Q: What does GGA-PBEsol give for Cd₅AuAg₂ intermetallic (Immm, orthorhombic)?
A: The electronic density of states near the Fermi level (within about 0.4 eV) is 0.256 states/eV per atom, the polycrystalline shear modulus in the Voigt-Reuss-Hill approximation is 25.36 GPa, the modulus of elasticity (Hill average) is 69.76 GPa, the frequency of the highest optical mode at Γ in the computed cell is 166.4 cm-1, the Voigt-Reuss-Hill Poisson ratio ν_VRH is 0.375 and the polycrystalline P-wave velocity is 3.416 km/s.

Task: estimate the r²SCAN result for K₅PS (P4/mmm, tetragonal).
Answer: ΔEf -0.7 eV/atom

Q: What does HSE give for gold gallium selenide (AuGaSe₂) (I-42d, tetragonal)?
A: The calculated Eg (direct) is 0.228 eV.

Q: What does N12 give for CuInSTe (I212121) (remark: doubtful: the gap is so narrow that the bands may be crossed or inverted)?
A: The calculated Eg (direct) is 0.122 eV.